Calculated properties

trigonal ordered Ga0.75Al0.25N in P3m1, (11-20) surface, 4.8-Å-thick slab by WC (remark: doubtful: it includes the strain energy of another functional's geometry) → E_surf 2.11 J/m²